Simulation summary

Within B3LYP, Cu2CdGeTeSe3 [Cm] is found to have an enthalpy of formation of -0.4 eV atom⁻¹.
Within r²SCAN, Na3MoO3F3 [R3] is found to have an enthalpy of formation of -2.6 eV atom⁻¹.